First-principles data

ZrSe2 (R-3m) / rev-vdW-DF2 / bulk modulus B0 32 GPa
Ru2SrO6 (P-31m, no. 162), manganese atom occupying a ruthenium lattice site, substitution level 1/6 / mBEEF (remark: doubtful: the moment doesn't fit the electron count, so bands are partly filled on this k-mesh) / cell spin magnetic moment 4.851 μB / maximum site-projected spin moment 2.690 μB
Zn4Pd5Pt4 (I4/m, no. 87) / PET-OMat-S (machine-learned potential) / formation enthalpy -0.39 eV/atom
MoW2TaSi8 (C2/m, no. 12), neutral carbon interstitial, 36-atom simulation cell / r2SCAN+SOC / DOS near EF (about ±0.4 eV) 0.205 states/eV per atom
4H-gallium(II) selenide, two-dimensional crystal, 2-layer slab / r2SCAN+rVV10 / EA 3.70 eV; vs experiment: GaSe (phase not stated): electron affinity 3.35 eV
CuRh8 (I4/mmm, no. 139), (110) surface, 22.6-Å-thick slab / DFT-PBEsol / work function φ 5.25 eV
RhLaMgSi2 (I-4m2, no. 119), (100) surface, 4.1-Å-thick slab / DFT-HSE06 / DOS near EF (about ±0.2 eV) 0.546 states/eV per atom
Al2MgGeO6 (C2/c, no. 15) / DFT-PBEsol / Debye temperature from elastic constants 592.0 K
BiSnIn2Au2 (R3m, no. 160), neutral tin antisite on the bismuth site, pure-element reservoirs, 24-atom supercell / DFT (LDA) (remark: doubtful: it includes the strain energy of another functional's geometry) / formation enthalpy -0.20 eV
ordered Cs1.5K0.5S (P-4m2, no. 115) / DFT-r2SCAN / unit-cell edge length a 5.662 Å / cell length c 8.000 Å
ordered Cs0.5Rb0.5LaO2 (P-6m2, no. 187), (11-20) surface, 9.3-Å-thick slab / r2SCAN+D4 / EA 0.59 eV
MnFe3Co4Ni8 (Pmm2) / MACE-MPA-0 (machine-learned potential) / formation enthalpy -0.06 eV/atom
Cu3SbS4 (Pmn21, no. 31), lithium atom occupying a copper lattice site (site 1 of 2), substitution level 1/12 / DFT-r2SCAN / substitution energy E_sub -1.79 eV
FeSrN2 (P21/c, no. 14) / DFT-PBEsol / bulk modulus B0 104 GPa
W3SeO12 (R-3, no. 148) / DFT-r2SCAN (remark: doubtful) / hole eff. mass (directional harmonic avg.) 3.583 m_0
Cu3AsS4 (P-43m, no. 215), nickel atom occupying a copper lattice site, substitution level 1/12 / DFT-r2SCAN / unit-cell edge length a 5.254 Å / ⟨d⟩ from the doped site to its 4 NNs 2.177 Å / ΔV/V (per-atom volumes) -0.330 %
In2GaAlAs4 (P3m1) / DFT-HSE06 / calculated width of the largest electronic gap close to EF 0.739 eV / calculated occupied-unoccupied gap 0.739 eV
Ti2PdIn (P4/mmm), neutral C interstitial, 32-atom cell, from the pure elements / r2SCAN+SOC / formation enthalpy -1.11 eV
W6Ta (R-3, no. 148), (10-10) surface, 6.8-Å-thick slab / DFT-PBEsol / DOS near EF (about ±0.2 eV) 0.911 states/eV per atom
VCs2OF5 (I4mm, no. 107), (100) surface, 6.2-Å-thick slab / optPBE-vdW (remark: doubtful: it includes the strain energy of another functional's geometry) / surface formation energy 0.24 J/m2
NiFe4, film, in (10-11) orientation,, ≈8-Å-thick layer, film plane {733} in the underlying cubic frame, outermost Fe exchanged for Mn / DFT-r2SCAN / DOS near EF (about ±0.2 eV) 0.701 states/eV per atom / spin polarisation of the electronic states near the Fermi level -56.46 % / maximum site-projected spin moment 3.948 μB
Zr2TaSi2 (P4/mbm), (100) surface, 10.2 Å film / DFT-r2SCAN / surface formation energy 2.70 J/m2
CuAgCaSi2, film, in (100) orientation,, approximately 8 Å thick / optB88-vdW / work function φ 4.22 eV
CrTi3N4 (Pmmm, no. 47), tungsten atom occupying a titanium lattice site (site 2 of 2), substitution level 1/12 / DFT-r2SCAN / DOS near EF (about ±0.4 eV) 0.403 states/eV per atom / spin polarisation of the electronic states near the Fermi level 8.42 % / maximum site-projected spin moment 2.417 μB
ordered In0.4Al0.6P0.6As0.4 (Cm, no. 8), (010) surface, 4.0-Å-thick slab / DFT-HSE06 / surface formation energy 0.60 J/m2
RhRu4Sc5 (P4/mmm, no. 123), (101) surface, 9.3-Å-thick slab / optB86b-vdW / work function φ 3.78 eV
Ti4P3 (I-43d), neutral Ti interstitial, 28-atom cell, P-rich / DFT-r2SCAN / formation enthalpy 6.39 eV
Sr2SiO4 (strontium orthosilicate) (Fddd, no. 70) / r2SCAN+D3(BJ)-ATM / formation enthalpy -3.29 eV/atom; vs experiment: Sr2SiO4 (phase not stated): formation enthalpy -2305 kJ/mol
thortveitite-type Sc2Ge2O7 (C2/m), (110) surface, 5.1 Å film / HSEsol / calculated minimum direct band gap 5.575 eV
Co7Rh3 (P-6m2, no. 187), ruthenium atom occupying a cobalt lattice site (site 2 of 4), dopant: Ru, 14.3% / PBEsol+DMFT / largest paramagnetic-state d-shell local moment at long times 0.931 μB / largest instantaneous d-electron local moment 1.695 μB
CoTiSi (P4/nmm, no. 129) / DFT-r2SCAN / unit-cell edge length a 3.602 Å / cell length c 6.070 Å
GaBa6Sb2 (P-62m, no. 189) / DFT-HSE06 / calculated E_gap 0.00 eV